Simulation summary

| Crystal | System | Functional | Remark | Ideal tensile strength change Δσ_max/σ_max(clean GB) [%] |
|---|---|---|---|---|
| Ag substituting for Cu at the Σ5 (210)[001] symmetric tilt grain boundary in fcc Cu | one Ag atom per 0.14 nm² of boundary, pulled along its normal at 0 K with the lateral lattice held, 30-site bicrystal 3.6 Å across at its narrowest with boundaries 12 Å apart | r2SCAN | not checked against measurements | -18.3 |
| substitutionally Pb-doped Σ9 (221)[11̄0] symmetric tilt boundary in fcc Al | lead at an areal density of one atom per 0.48 nm² of interface, tensile loading normal to the interface at 0 K, no transverse strain allowed, 80-site bicrystal with a minimum width of 5.6 Å and interfaces 14 Å apart | RPBE | not checked against measurements; the boundary with Pb rearranged before its highest stress; the clean boundary rearranged before its highest stress | -22.5 |